Computed values

Task: estimate the DFT (PBEsol) result for a neutral Pᵢ center in copper diphosphide (space group #14) (24-site supercell).
Answer: largest shift of a host atom 1.307 Å

Q: What does DFT (PBEsol) give for TiTa2Se4 (space group C2/m)?
A: The longitudinal speed of sound in a polycrystal is 4.365 km/s, the transverse speed of sound in a polycrystal is 2.493 km/s and the elastic Debye temperature is 308.7 K.

Task: estimate the r2SCAN meta-GGA result for a Co_{Ni} center (site 1 of 2) in BaNi₄O₈ (space group #166) (Co doping level: 25%).
Answer: density of states within about 0.4 eV of the Fermi level 0.398 states/eV per atom, spin polarisation near the Fermi level 89.64 %, net spin moment of the cell 1 μB and largest spin moment on one atom 0.369 μB

Task: estimate the r2SCAN meta-GGA result for Y4AlSe2 (space group Cmcm).
Answer: calculated band gap 0.00 eV

Q: What does TM give for CsNiC2N2Cl (space group I4/mmm)?
A: The largest spin moment on one atom is 1.574 μB.

Q: What does HISS give for a neutral Liᵢ center in Sr₂TiCrO₆ (space group #225) (40-site supercell)?
A: The net spin moment of the cell is 9 μB and the largest spin moment on one atom is 2.135 μB.

Q: What does MVS give for a Hf_{Li} center (site 2 of 2) in Föppl-structure dilithium peroxide (site fraction 1/16)?
A: The net spin moment of the cell is 3 μB and the largest spin moment on one atom is 0.397 μB.

Q: What does DFT (PBEsol) give for the (010) surface of RbGeF2Cl (space group P21/m) (18.0 Å film)?
A: The calculated band gap is 3.09 eV.

Q: What does HISS give for a (100) slab of Ca₂Cu₂Sn (space group #15) (14.1 Å slab)?
A: The work function is 2.52 eV.

Q: What does r2SCAN+D3(BJ) give for SrCu₂B₂O₆ (space group #140) (remark: not the ground state)?
A: The calculated widest gap near the Fermi level is 1.083 eV and the calculated gap between filled and empty levels is 1.052 eV.

Task: estimate the HSE03 result for an Au_{Co} center in HfFeCo₄ (space group #216) (site fraction 1/16) (remark: doubtful: the cells may be in different spin or electronic states, so their differences needn't come from the stated change).
Answer: density of states within about 0.4 eV of the Fermi level 0.427 states/eV per atom, spin polarisation near the Fermi level -18.27 % and net spin moment of the cell 38.02 μB

Task: estimate the DFT (PBEsol) result for BaInAs (space group #62).
Answer: volume 30.9 Å³ per atom

Q: What does AM05 give for Mn substituting for Mo in ZrMoZn4 (space group F-43m) (1 in 4) (remark: doubtful)?
A: The net spin moment of the cell is 2.734 μB.

Q: What does PBEsol+D3(BJ) give for a neutral Cd-on-Zn antisite (next to 1 S and 3 Se) in CdZn3S3Se (space group P3m1) (32-atom cell, from the pure elements) (remark: doubtful: it includes the strain energy of another functional's geometry)?
A: The formation energy is 0.34 eV.

Task: estimate the DFT-LDA result for a (110) slab of ordered Hf₀.₅Zr₀.₅Ga (space group #109) (6.8 Å slab).
Answer: density of states within about 0.2 eV of the Fermi level 0.900 states/eV per atom

Q: What does DFT (PBEsol) give for a (112̄0) slab of titanium digermanide (space group #180) (10.6 Å slab)?
A: The surface energy is 1.67 J/m².